formula; system; theory; entropy change from the isolated reactants at 298 K and 1 bar [J/(mol K)]; length of the additional F-Al bond between the two reactants [Å]; Mayer bond order of the extra fluorine–aluminum bond connecting the two reactant fragments; net charge of the first reactant fragment from Hirshfeld population analysis [e]
product-side complex on the gas-phase ligand-exchange pathway from WOF4 + Al(C2H5)3 to WO(C2H5)F3 + Al(C2H5)2F; singlet; ωB97X-D3(BJ); -187.5; 1.87; 0.51; -0.10